{"compound": "Ru", "space_group": "P6_3/mmc, no. 194", "system": "randomly distributed Ti_Ru substitutional defects, 6.2 defects per 100 lattice sites", "method": "PBEsol", "d_min(Ti–Ti) [Å]": 2.77, "smallest separation between any titanium atom and its nearest ruthenium neighbour [Å]": 2.55, "d_min(Ru–Ru) [Å]": 2.56}
{"compound": "NiSi", "space_group": "Pnma, no. 62", "system": "randomly distributed Ti_Ni substitutional defects, c = 12.0/100 per lattice site, or 24% relative to Ni sites only", "method": "PBEsol", "remark": "the lattice partly rebuilt itself on relaxing; a cell changed shape, which a film might not allow", "d_min(Ti–Ti) [Å]": 2.61, "smallest separation between any titanium atom and its nearest nickel neighbour [Å]": 2.47, "smallest separation between any titanium atom and its nearest silicon neighbour [Å]": 2.39, "d_min(Ni–Ni) [Å]": 2.40, "smallest separation between any nickel atom and its nearest silicon neighbour [Å]": 2.17, "d_min(Si–Si) [Å]": 2.37}